crystal; space group; system; theory; result
AlSc2YN4; P2/m; under uniaxial strain of -4.5% in the [010] direction; PBEsol; "lattice constant a 5.578 angstrom; unit cell dimension b 3.037 angstrom; c lattice constant 5.625 angstrom; crystal density 4.873 g/cm3; avg. NN distance rNN 2.157 angstrom; shortest Sc–neighbor distance in the first coordination shell 2.146 angstrom"
ordered CdTe0.75Se0.25; P-43m; shear strain of +3.6% between the [001] and [110] directions; LDA; average electron effective mass 0.04 mₑ
Ni4PtSi3; R3; -; PBE; atomic volume 12.1 Å³/atom
HfZr3O8; I-42m; -; PBEsol; energy per atom referenced to the P-4m2 atomic arrangement -0.140 meV atom⁻¹
CrTiP; P-62m; -; PET-OMat-S (machine-learned potential); enthalpy of formation -0.97 eV per atom
IrMnSi; Pnma; with the lattice vectors of MnCoSi; PBEsol; "electronic DOS in a window of about ±0.4 eV centered on the Fermi energy 0.713 states/eV per atom; degree of spin polarisation around EF -10.71 %; maximum site-projected spin moment 2.214 Bohr magnetons"
W2Mo2SeTe7; Pm; +1% biaxial strain in the (001) plane; rev-vdW-DF2; electronic DOS in a window of about ±0.4 eV centered on the Fermi energy 0.320 states/eV per atom
Ni3Mn3SbP2; P-6; ε_biax = -1.2% in the (0001) plane; PBE; "lattice constant a 6.050 angstrom; c lattice constant 3.583 angstrom; crystal density 7.668 g/cm3; avg. NN distance rNN 2.330 angstrom; shortest Sb–neighbor distance in the first coordination shell 2.417 angstrom; distance from antimony to the furthest atom in its first coordination sphere 2.738 angstrom"